First-principles data

Compound & Symmetry & System & Method & Remark & Result \\
\hline
ordered Zr0.5Ti0.5W2Mo3 & C2/m, No. 12 & - & PBEsol & - & average volume per atom 15.8 A^3/atom \\
VTe4 & C2/c, No. 15 & - & TM & - & net magnetic moment μ 0.20 μB per atom \\
ordered Sn0.5Ge0.5O2 & I41md, No. 109 & - & r²SCAN & - & enthalpy of formation -1.79 eV atom⁻¹ \\
YTi2N3 & I4/mmm & - & r²SCAN & - & minimum optical phonon frequency ω_min at the Γ point (imaginary modes negative) 185.4 cm⁻¹ \\
AlIn3NP3 & Cm, No. 8 & - & HSE06 & - & computed Eg 0.18 eV \\
Pd2BaP4 & I4/mmm, No. 139 & - & PBEsol & - & basal-plane resistivity due to electron-phonon scattering at 300 K 33.84 uOhm cm; phonon-limited electrical resistivity ρc at 300 K 66.43 uOhm cm; λe-ph 0.347; electron mean free path at 300 K 7.581 nm \\
NiB & Cmcm, No. 63 & - & TM & - & mean density of states in a window of roughly ±0.2 eV centred on EF 0.281 states/eV per atom; mean magnitude of the group velocity on the Fermi surface 4.655 10⁵ m/s \\
BaO & P63/mmc, No. 194 & - & MS2 & - & average volume per atom 24.5 A^3/atom \\
TiRu2Ge & P4/mmm & - & PET-OMAD-S (machine-learned potential) & - & average volume per atom 13.6 A^3/atom \\
AlB2P2As & I-4m2, No. 119 & +1.5% biaxial strain in the (100) plane & revM11 & - & computed direct band gap 6.192 eV \\
Pb3SrO4 & Pm-3m & - & TM & - & average volume per atom 17.5 A^3/atom \\
GaRhS & Pmn21, No. 31 & - & GAM & doubtful & harmonic mean of the directional hole effective masses 0.582 m_e \\